Simulation summary

Compound, Space group, Case, Method, Remark, Result
zinc-blende CdTe, F-43m, "I on Te's site, in its lowest form at each charge", r2SCAN, not checked against measurements, "triply degenerate eigenvalue of the elastic dipole tensor (q = +1, EF = Ev, > 0 for dilatation of the crystal) 3.6 eV"
zinc-blende GaSb, F-43m, "Cu on Ga's site, in its lowest form at each charge", HSE06, not checked against measurements, "triply degenerate eigenvalue of the elastic dipole tensor (q = -2, EF = Ev, > 0 for dilatation of the crystal) -2.3 eV"
zinc-blende InP, F-43m, "Bi_In, lowest formation energy configuration for each q", r2SCAN, -, "triply degenerate eigenvalue of the elastic dipole tensor (q = +2, EF = Ev, > 0 for dilatation of the crystal) 5.5 eV"
wurtzite ZnO, -, "Li_Zn-Na_Zn, lowest formation energy configuration for each q", HSE06, the pair may not be bound; not checked against measurements, "triply degenerate eigenvalue of the elastic dipole tensor (q = -2, EF = Ev, > 0 for dilatation of the crystal) 2.1 eV"
zinc-blende SiC, -, "Mn_i, in the lowest-energy configuration along its migration path", r2SCAN, not checked against measurements, "triply degenerate eigenvalue of the elastic dipole tensor (q = +1, EF = Ev, > 0 for dilatation of the crystal) 11.4 eV"
α-Fe, -, Mg_Fe, PBEsol, the same calculation in RPBE missed its lab check, triply degenerate eigenvalue of the elastic dipole tensor (> 0 for dilatation of the crystal) 4.7 eV
zinc-blende GaP, F-43m, "interstitial Ar, in the lowest form on its migration path", HSE06, not checked against measurements, "elastic dipole P at charge 0, with Pij = P δij (positive for expansion of the host) 14.7 eV"
zinc-blende ZnS, F-43m, "Co_i, in the lowest-energy configuration along its migration path", r2SCAN, not checked against measurements, "triply degenerate eigenvalue of the elastic dipole tensor (q = +1, EF = Ev, > 0 for dilatation of the crystal) 4.2 eV"
cubic CaF2, -, "Zn_i, in the lowest-energy configuration along its migration path", PBEsol, not checked against measurements, "elastic dipole P at charge 0, with Pij = P δij (positive for expansion of the host) 11.6 eV"
cubic GaAs, -, "Cl_i, in the lowest-energy configuration along its migration path", r2SCAN, this method missed its lab check, "triply degenerate eigenvalue of the elastic dipole tensor (q = -1, EF = Ev, > 0 for dilatation of the crystal) 11.9 eV"